At the PBE+D3(BJ) level, VHfSSe3 (space group P3m1) (+1% uniaxial strain along [11-20]) shows a net magnetic moment of 0.17 μB per atom.
At the r2SCAN meta-GGA level, CsK2CrF6 (space group Fm-3m) shows a net magnetic moment of 0.30 μB per atom.
According to GGA-PBEsol, tetragonal La2Mn2O3Se2 (space group No. 139) (uniaxially strained by -3% along [100], zero transverse strain) has a net magnetic moment of 0.00 μB per atom.
According to DFT-LDA, NiAs-type MnSe (under biaxial strain of -2% in the (0001) plane) has a net magnetic moment of 0.00 μB per atom.